Task: estimate the DFT-r2SCAN result for the F-43m GaAs host with beryllium incorporated at 3.12% of the gallium lattice positions (6.9×10²⁰ cm⁻³) (periodic array of neutral dopants, at the undoped r2SCAN lattice).
Answer: average relative lattice constant change expected on relaxing the supercell -0.293 % and linear lattice dilation per unit dopant density -4.27 Å³